- non-crystalline In–Ga–Zn oxide with [In]:[Ga]:[Zn] = 3:1:2, O atom (bonded to 3 In and 1 Zn at 2.07 to 2.25 Å), defect-free, quenched sample 5: HSE06 on r²SCAN geometries (remark: such values missed their lab check; a learned potential made the glass) C_Q(¹⁷O) -1.94 MHz
- Ru(EtCp)(dmpd) adsorbed on Ru(0001) precovered with 0.6 dmpd per nm², 1.59 nm² cell, dmpd: 2,4-dimethylpentadienyl: r²SCAN+rVV10//rev-vdW-DF2 (remark: the same calculation in rev-vdW-DF2 missed its lab check on clean surfaces) surface binding energy of the adsorbate, E<sub>b</sub> (negative if bound) -1.62 eV
- N adatom on Mo(110) precovered with 5.3 CN per nm², 1.12 nm² cell: optB88-vdW//rev-vdW-DF2 (remark: the same calculation in rev-vdW-DF2 missed its lab check on clean surfaces; the layer rearranges into a higher form than its reference, and a lower one may exist) formation energy with NH<sub>3</sub>(g) and H<sub>2</sub>(g) as reference states -0.54 eV, change in adsorbate binding energy from the clean surface (positive = weakened, negative = strengthened) 0.47 eV
- diamond cubic Si [Fd-3m], interstitial Zn, with the pure elements as reservoirs: r²SCAN with HSE06 band edges (remark: a lower state may be missing; not checked against measurements) midgap formation energy 2.42 eV, favored charge state for the Fermi level at the gap center 1 e